DFT results

Crystal & System & Theory & Remark & Result \\
\hline
vacuum-separated ZrO$_2$ (011) slab containing 8 cation layers and constructed from the monoclinic structure (space group P21/c) & with 1 × (O replaced by NH) on each face per 38 Å² cell & r²SCAN+rVV10 & not checked against measurements; sensitive to the arrangement of H & magnitude of the difference between its faces' vacuum levels 0.00 eV; change in ionisation energy from the bare film (from the bulk band edge, mean of both faces) 0.04 eV \\
antipolar o-HfO$_2$ (100) film (Pbca, freestanding, 6 cation layers thick) & indexed on a 10.0 × 5.2 × 5.0 Å cell, with 1 HF taken up on each face per 26 Å² cell & PBEsol on r²SCAN+rVV10 geometries & not checked against measurements; sensitive to the arrangement of H & magnitude of the difference between its faces' vacuum levels 0.00 eV \\
freestanding (112)-oriented tetragonal Hf$_{0.5}$Zr$_{0.5}$O$_2$ (P42/nmc) thin film with a thickness of 8 cation layers & indexed on a 3.6 × 3.6 × 5.2 Å cell, Hf and Zr in alternate planes, with 1 H2O taken up on each face per 37 Å² cell & r²SCAN on r²SCAN+rVV10 geometries & not checked against measurements; it may have no barrier to the lower form; sensitive to the arrangement of H; only metastable & magnitude of the difference between its faces' vacuum levels 0.22 eV \\